Computed values

amorphous 10:1:1 indium-gallium-zinc oxide, O atom (bonded to 4 In; 3.20 Å from the defect) at an O vacancy holding two H (charge 0; as two H on metals; the missing O was bonded to 2 In and 1 Ga; nearest metals In at 1.8 Å, In at 2.1 Å, Ga at 2.9 Å, In at 3.2 Å and In at 3.5 Å) by HSE06 on r²SCAN geometries (remark: such values missed their lab check; a learned potential made the glass) → NQCC C_Q for ¹⁷O -1.08 MHz
cubic Ni3Si (Pm-3m), palladium diffusion by exchange with a vacancy, occupying the Ni lattice site, associated with a missing Ni atom by r²SCAN (remark: this method missed its lab check; an upper bound) → Q at fixed vacancy concentration 1.01 eV
coherent, periodic (001) multilayer of perovskite-phase CaTiO3 and CaZrO3, 1/1 cation-layer stacking, stress-free by GGA-PBEsol (remark: not checked against measurements) → energy with respect to 0.5 CaTiO3 + 0.5 CaZrO3 in their perovskite phases 68.5 meV per formula unit
adsorbate-free CoSi2(111) cut to expose an intact Si-Co-Si sandwich layer, C atom (bonded to H and 2 C; one of 3 alike) of intact adsorbed pyridine, 0.91 nm⁻² coverage by PBEsol ΔSCF on r²SCAN+rVV10 geometries (remark: not checked against measurements) → core-level C 1s binding-energy shift (relative to C bonded to H and 2 C in gaseous pyridine, a mean over 3 such atoms, after adding the adsorbate-free surface's work function) -0.70 eV
m-phase HfO2(001) on an amorphous SiO2 layer, O atom (bonded to 2 Si at 1.61 to 1.67 Å with an angle of 131°; 3.4 Å from the defect's centre; 2.7 Å into the amorphous SiO2 from the interface) at an O vacancy with added 2 F (charge 0; 0.1 Å into the amorphous SiO2 from the interface) in a stack by PBEsol ΔSCF on HSE06 geometries (remark: atoms' shifts narrowly missed their lab check; one small model of the interface; atoms move off their sites; includes this model's interface dipole) → O 1s core-electron binding energy (CEBE) minus its mean inside the monoclinic HfO2 without the defect 1.95 eV, frozen-orbital (initial-state) contribution to the O 1s BE shift relative to the mean line of the defect-free monoclinic HfO2 interior 0.45 eV, total minus initial-state O 1s binding-energy shift, both referenced to the average inside monoclinic HfO2 without the defect 1.50 eV
isolated Bi adatom at the B-type step (triangular microfacet) on Rh(111) by transition-state theory on RPBE with PBEsol's prefactor (remark: the same calculation in r2SCAN+rVV10 missed its lab check on barriers; only a scale, as the barrier is under 3 kT) → k_terrace per path for hopping (T = 400 °C) 6.8e+10 s⁻¹
(-111) HfF4, reaction Hf* + 4 F* + 2 SiH4(g) → Hf vacancy + HfH2F2(g) + 2 SiH3F(g) at a top Hf atom (originally bonded to 6 F), A = 1.78 nm² per surface cell by rev-vdW-DF2//r²SCAN+rVV10 (remark: r2SCAN+rVV10 missed its lab check on which materials etch) → overall reaction energy, normalized per atom removed 4.52 eV
an O vacancy near the interface of ZrO2/SiO2 on Si(001), 2.8 Å into the amorphous ZrO2 from interface 3, the second interface of SiO2 with ZrO2, at a site bonded to 4 Zr by HSE (remark: one site in one model; the defect moves or rebonds away from this site) → integrated spin density in charge state +2 0.00 μB, minimum zirconium–zirconium separation across the vacancy in the +2 charge state 3.37 Å
a-In-Zn-O (cation ratio In:Zn = 5:1), In atom (bonded to 5 O; to 4 O without the defect; 2.68 Å from the defect) at interstitial H (charge -1; as a hydroxyl; nearest metals Zn at 2.3 Å, Zn at 2.6 Å, In at 2.7 Å, In at 2.7 Å and In at 3.0 Å) by r²SCAN (remark: such values missed their lab check, which had only other elements; a learned potential made the glass; it may ionize in a larger cell; metals trap two of the electrons, and in HSE06 such forms are almost never as stable as charge +1; includes a lasting rearrangement of the glass) → ¹¹⁵In quadrupole coupling C_Q (eQV_zz/h) 351 MHz, asymmetry parameter of the nuclear quadrupole interaction 0.69
Si0.5Ge0.5(100)-(2×1):H (one H per dimer atom), etch step (*Ge)(*Si)GeF2 + HF(g) + H2O(g) → (*Ge)GeF3 + *SiH + H2O(g) (HF breaking the Ge-Si back bond, with H2O as the proton's relay; once the site has reacted with 1 HF), Ge site (starting bonds F 1.75, F 1.77, Si 2.39, Ge 2.43 Å) whose 2.39 Å bond is broken, cell area 1.22 nm² by r²SCAN+rVV10 (remark: this method missed its lab check on barriers; a lower path may exist; one random arrangement of the alloy) → E_a (from the adsorbed state) 1.85 eV, ΔE_TS vs. isolated reactants 0.79 eV, activation energy of the reverse reaction starting from the adsorbed products 1.35 eV
reaction TiI4* → TiI3* + I* on Al-terminated γ-TiAl(110) precovered with 17.5 Al per nm², lateral cell area: 1.37 nm² by harmonic transition-state theory on RPBE//rev-vdW-DF2 (remark: may be too fast, as any rise to the separated fragments isn't counted; DFT didn't follow the whole path) → reactive sticking coefficient at 300 °C (log10) -0.6
monoclinic HfO2 (P21/c), La on Hf's site next to interstitial Cu, net spin 0 μB at charge 0 and 1 μB at charge -1, in a metastable form at charge 0 by DD-r²SCAN (remark: one charge is never the lowest (negative U); from an extrapolated curve; such values missed their lab check) → Franck–Condon energy E_FC in final charge state -1, from the ground-state geometry of initial charge state 0 1.10 eV, mean number of phonons emitted (Huang–Rhys factor) on relaxing in charge state -1 from the charge 0 geometry 30
a-Ga-Zn-O (cation ratio Ga:Zn = 1:2), O atom (of a hydroxyl; neighbours Zn at 1.94 Å (which has 4 O), Zn at 2.04 Å (4 O), Zn at 2.14 Å (4 O); H at 0.971 Å; 0.97 Å from the defect) at an O vacancy holding two H (charge +2; as one H on metal and a hydroxyl; the missing O was bonded to 1 Ga and 3 Zn; nearest metals Ga at 1.7 Å, Zn at 2.1 Å, Zn at 2.3 Å, Zn at 2.9 Å and Ga at 3.4 Å) by r²SCAN (remark: such values missed their lab check; a learned potential made the glass) → NQCC C_Q for ¹⁷O -6.08 MHz, asymmetry parameter of the nuclear quadrupole interaction 0.38
a-Ga-Zn-O (cation ratio Ga:Zn = 1:5), O atom (neighbours Zn at 2.00 Å (which has 4 O), Zn at 2.01 Å (4 O), Zn at 2.03 Å (4 O), Zn at 2.07 Å (4 O)), defect-free, melt-quenched sample 1, broadened by 1 eV, energy scale aligned to the experimental peak of ZnO by r²SCAN with half a core hole (remark: not checked against measurements; a learned potential made the glass) → O K-edge absorption intensity at the top of peak 1 of 2 (as a cross section) 1.33 Mb, oxygen K-edge photoabsorption cross section at peak 2 of 2 0.97 Mb
magnesium and zirconium co-doped zinc blende Al0.75Sc0.25N, 4.17 at.% Mg and 4.17 at.% Zr on the cation sublattice, fully relaxed, single Al32Sc12Zr2Mg2N48 SQS by HSE06 on r²SCAN+rVV10 geometries (remark: not checked against measurements) → valence band edge relative to the wurtzite VBM, with levels aligned at the anions 0.09 eV, CBM relative to wurtzite CBM (aligned at the anions) -0.41 eV
uncovered (0001) face of ruthenium, band of the C-H stretch of CH3 bonded to N (the 6th highest in wavenumber of 7 such; 4 modes per cell) at the reacting site after the step Ta(NMe2)5 → Ta(NMe2)4* + NMe2*, A_cell = 1.0 nm² by r²SCAN+rVV10 (remark: not checked against measurements; the product may have lower forms) → IR band intensity per simulation cell (electric field along the surface normal) 0.7 km/mol